r2SCAN predicts that IrSiSe (P21/c, no. 14) has an electronic permittivity by r2SCAN of 14.62.
r2SCAN gives half-Heusler FeZrTe an electronic permittivity by r2SCAN of 18.49.
r2SCAN gives magnesium hexafluorosilicate (R-3, no. 148) an electronic permittivity by r2SCAN of 1.89.
r2SCAN predicts that potassium metaborate (R-3c, no. 167) has an electronic permittivity by r2SCAN of 2.32.
r2SCAN gives Ca4MgAl10C10 (C2/m, no. 12) an electronic permittivity by r2SCAN of 7.91.
r2SCAN gives cubic yttrium oxyfluoride (F-43m, no. 216) an electronic permittivity by r2SCAN of 3.33.
r2SCAN gives Ca5Al6O14 (Cmc21) an electronic permittivity by r2SCAN of 2.92.
r2SCAN predicts that Cs3CuSiSe4 (Cm, no. 8) has an electronic permittivity by r2SCAN of 3.96.
r2SCAN predicts that LiInSi2N4 (I-4, no. 82) has an electronic permittivity by r2SCAN of 4.70.
r2SCAN predicts that RbCuTeS3 (P213, no. 198) has an electronic permittivity by r2SCAN of 4.99.
r2SCAN gives cubic sodium molybdate an electronic permittivity by r2SCAN of 2.81.
r2SCAN predicts that strontium cyanamide (Pnma, no. 62) has an electronic permittivity by r2SCAN of 3.03.
r2SCAN predicts that SiB4O8 (Pba2, no. 32) has an electronic permittivity by r2SCAN of 2.62.
r2SCAN gives Be10O7N2 (P3m1) an electronic permittivity by r2SCAN of 3.26.
r2SCAN gives InGa2P3 (I-4m2, no. 119) an electronic permittivity by r2SCAN of 9.50.
r2SCAN predicts that thorium oxyselenide (P4/nmm, no. 129) has an electronic permittivity by r2SCAN of 7.54.